We ran rev-vdW-DF2 on TaMoS4 in P-6m2 ((0001) in-plane biaxial strain of +1.5%) and found that its density of states within about 0.2 eV of the Fermi level is 0.405 states/eV per atom.

When Rh2FeSn in Fm-3m is calculated with PBEsol, the density of states within about 0.2 eV of the Fermi level is 1.398 states/eV per atom, the mean Fermi velocity is 1.864 10⁵ m/s, the spin polarisation near the Fermi level is -68.27 % and the largest spin moment on one atom is 3.124 μB.